LDA (VWN) predicts that NiAs-type magnesium telluride (No. 194) (+3% (0001) biaxial strain) has an average electron effective mass of 0.27 m₀.
DFT (PBEsol) gives HfSiO4 (Cmmm) (+2.4% biaxial strain in the (010) plane, other dimensions held) an average electron effective mass of 0.46 m₀.
TASK gives MgAl2O4 spinel (Fd-3m) (-1.5% biaxial strain in the (110) plane) an average electron effective mass of 0.43 m₀.
LAK gives Ca3HfTiO7 (I4mm) (at 8 GPa) an average electron effective mass of 0.71 m₀.
mBJ gives ilmenite-type magnesium metagermanate (No. 148) (-1.5% axial strain in the [1-100] direction) an average electron effective mass of 0.43 m₀.
GLLB-SC predicts that half-Heusler PbPtHf has an average electron effective mass of 0.60 m₀.
rev-vdW-DF2 gives GaInS3 (No. 36) (+2.4% (010) biaxial strain) an average electron effective mass of 0.16 m₀.
DFT (PBEsol) gives TaTl2RbSe4 (No. 121) an average electron effective mass of 1.00 m₀.